| Formula | System | Method | Remark | Result |
|---|---|---|---|---|
| monoclinic zirconium dioxide | (F(O)–Hf(Zr)) defect complex, net charge +1, at the O lattice position having 3 Zr atoms 2.05 to 2.16 Å away | DFT (r2SCAN) | - | net atomic charge from Bader analysis for one O atom 4.5 Å from the center of the defect -1.35 e; net atomic charge from Bader analysis for one O atom 5.2 Å from the center of the defect -1.35 e; net atomic charge from Bader analysis for one Zr atom 5.3 Å from the center of the defect 2.67 e |
| hydroxylated monoclinic HfO2(-111), with 2.3 terminal OH and 2.3 bridging OH per nm² | surface O atom (bonded to 3 Hf, and to Zr of the adsorbate; 1.5 Å below the adsorbate-free surface's top heavy atom) beside the adsorbed product of the step O-H* + O-Zr(NMe2)3* → (O)2Zr(NMe2)2* + HNMe2 (earlier: Zr(NMe2)4 binds at O-H and loses NMe2 as HNMe2), coverage 0.76 per nm² | r2SCAN on r2SCAN+rVV10 geometries | the product may have lower forms | O Bader charge (ground state) -1.37 e; final-state partial charge on O from Bader analysis, including the charge of the core hole -0.83 e |